formula, case, method, remark, core-level In 3d5/2 binding-energy shift (relative to the substrate's own line) [eV]
adsorbate-free In2O3(111) in the bixbyite structure, "surface In atom (bonded to 6 O; 1.0 Å below the adsorbate-free surface's top heavy atom) beside reacted WF6 (split into F5W (on In and O) and F (on In)), surface concentration Γ = 0.56 nm⁻²", PBEsol ΔSCF on r2SCAN+rVV10 geometries, "its lab check passed, but had no case like this; other products may be lower", 0.08